- CsK₂Au₃Br₆ (C2/m): PBEsol (remark: doubtful) c lattice constant 7.966 Å
- W4Nb3Mo (Cm): PBEsol cell volume per atom 16 Å^3/atom
- LuAlSi₂O₇ (C2): MACE-MPA-0 (machine-learned potential) VRH shear modulus G 74.51 GPa, Hill-averaged Young's modulus 193.8 GPa, ω_max(Γ) of the simulation cell 991.1 1/cm, mixing enthalpy with respect to C2/m Lu₂Si₂O₇ and C2/m Al₂Si₂O₇ 3.195 meV per atom, VRH Poisson's ratio 0.300, longitudinal sound speed in the polycrystalline material 7.185 km s⁻¹
- HfW₂N (P4/nmm): PBEsol formation energy per atom -0.9 eV per atom